Computed values

## monoclinic Co$_{3}$RhIr$_{2}$ (space group P2$_{1}$/m)
r2SCAN+SOC results
MAE per unit volume: 5.13 MJ/m³
magnetocrystalline anisotropy (MCA): 0.82 meV per magnetic atom
anisotropy field: 11 T
dimensionless magnetic hardness (κ): 2.07
BH_max limit: 299 kJ/m³